Computed values

Q: What does SevenNet-0 (machine-learned potential) give for Fe at the Co position in monoclinic CoNi₃Si₄ in Pm (under +2% of biaxial strain in the (100) plane (on the ordered crystal's own axes), 1 in 4)?
A: The substitutional energy is 0.20 eV.

Q: What does PET-OMat-S (machine-learned potential) give for Ge at the Ga position in trigonal Ga₂InO₆Sc in P3̄m1 (1 in 6)?
A: The substitutional energy is 1.37 eV.

Task: estimate the PBE result for C at the N position in tetragonal Mg₂N₄SiSn in I4̄ (1 in 20).
Answer: substitutional energy 3.56 eV

Task: estimate the LDA result for W substituting for Ta in TaNb2N3 in P-6m2 (1 in 4) (remark: doubtful: it includes the strain energy of another functional's geometry).
Answer: substitutional energy 1.55 eV